Simulation summary

Within r2SCAN+U shifted to the HSE06 gap, Ce1 Co1 F6 K1 (P-31c) is found to have a direct optical absorption onset E_onset at 1 μm⁻¹ of 5.95 eV, a calculated absorption onset relative to the band gap of 1.81 eV, a direct optical absorption onset E_onset at 10 μm⁻¹ of 6.62 eV, a 589 nm absorption coefficient due to k-conserving transitions of 0.00 per μm and an ideal PCE at 0.5 μm absorber thickness (direct transitions only) of 0.0 %. As1 F1 In1 Na1 O4 (C2/c) was studied in r2SCAN shifted to the HSE06 gap, where its direct optical absorption onset E_onset at 1 μm⁻¹ equals 5.41 eV, its calculated absorption onset relative to the band gap equals 0.71 eV, its direct optical absorption onset E_onset at 10 μm⁻¹ equals 5.91 eV, its 589 nm absorption coefficient due to k-conserving transitions equals 0.00 per μm and its ideal PCE at 0.5 μm absorber thickness (direct transitions only) equals 0.0 %.